Calculated properties

Q: What does r2SCAN+rVV10 give for vacancy-compensated Y-doped Hf₀.₅Zr₀.₅O₂ (monoclinic, P21/c) with 6.25% Y on cation sites and 1.56% vacancies on O sites (εxx = εyy = +3% referred to the polar phase's (111) plane, this phase's own lowest-energy orientation, one SQS realization, Hf₁₅Zr₁₅Y₂O₆₃)?
A: The Bader charge of Y (average) is 2.24 e, the Bader charge of Hf (average) is 2.72 e, the Bader charge of Zr (average) is 2.68 e and the Bader charge of O (average) is -1.35 e.

Q: What does r2SCAN+rVV10 give for vacancy-compensated Y-doped ZrO₂ (monoclinic, P21/c) with 6.25% Y on cation sites and 1.56% vacancies on O sites (εxx = εyy = +2% referred to the polar phase's (001) plane, this phase's own lowest-energy orientation, one SQS realization, Zr₃₀Y₂O₆₃)?
A: The Bader charge of Y (average) is 2.25 e, the Bader charge of Zr (average) is 2.68 e and the Bader charge of O (average) is -1.35 e.